Compound	Symmetry	Case	Method	Remark	Result
hcp Ru(0001) / Pd3Si-terminated Fe2P-type Pd2Si(0001) junction	-	from bottom to top, interface supercell of 16:3 surface cells, strain no more than 1.8%, close-packed rows 21° off those of the crystal before	DFT (r2SCAN)	this method missed its lab check; an idealized interface	work of adhesion between the lower Ru and the upper Pd2Si 3.26 J/m^2
bare monoclinic HfO2(-111)	-	reacted F2 (split into 2 × F (on Hf)), coverage 0.76 per nm²	r2SCAN on r2SCAN+rVV10 geometries	other products may be lower	change in vacuum level on adsorption (after minus before) 0.26 eV
W in place of one Si atom 3.0 Å below the Co/Si-terminated CoSi(100) surface	-	-	r2SCAN+rVV10 on rescaled rev-vdW-DF2 geometries	the same calculation in rev-vdW-DF2 missed its lab check on pure metals; the slab may have a lower magnetic state	segregation energy E_seg with respect to the same type of site at a depth of 4.4 Å (negative if this site is favoured) -0.07 eV
oxidation of the Si–H bond in the SiGe cluster model SiH2(GeH3)–H by H2O2 in aqueous solution	-	with 3 extra water molecules treated explicitly, 1 mol L⁻¹ etchant, oxidation via a multistep mechanism	PBE0-D3(BJ)/SMD//B3LYP-D4	this method missed its lab check	Gibbs energy change ΔG for forming the prereaction complex from the separated reactants at 25 °C 27.8 kJ mol⁻¹; Gibbs energy of the addition intermediate at 25 °C measured from the isolated reactants 96.8 kJ mol⁻¹; G(TS2) − G(separated reactants) at 25 °C (TS2: H–O formation, Si–H and O–O cleavage) 124.9 kJ mol⁻¹; free energy of the product complex with respect to the isolated reactants at 25 °C -392.2 kJ mol⁻¹
α-Al2O3	R-3c	Ir on Al's site, net spin 1 μB at charge -3 and 0 μB at charge -4	DFT (r2SCAN)	one charge is never the lowest (negative U); an unsure charge correction; this method missed its lab check	transition level (3-/4-) above Ev 5.60 eV; transition level (3-/4-) below Ec 1.55 eV
an O vacancy near the interface of Al2O3 on 4H-SiC(0001)	-	1.8 Å into the amorphous Al2O3 from interface 2, the C face, (000-1), of 4H-SiC against Al2O3, at a site bonded to 3 Al, Fermi level at the VBM of 4H-SiC, against O2 molecules	DFT (r2SCAN)	one site in one model; not checked against measurements	ΔHf (q = +1) 5.64 eV; ΔHf (q = 0) 6.38 eV; ΔHf (q = -1) 8.37 eV
an isolated pair of neutral Na and P atoms	-	lowest electronic state found, relative to the separate atoms	scalar-relativistic ωB97M-V	not checked against measurements	interaction energy at a separation of 2.4 Å -1.282 eV
Si4O5N2 on Si(001)	-	Si dangling bond (backed by three Si, a centre of the Pb family) near the interface, 0.9 Å into the Si from interface 1, total charge 0, reaction: Si• + H2 → Si-H + H	DFT (r2SCAN)	one path at one site in one model; the released atom ends up bonded, not free; the reactants have a lower arrangement; the same calculation in HSE06 missed its lab check	EIS relative to neutral DB + H2(g) 0.71 eV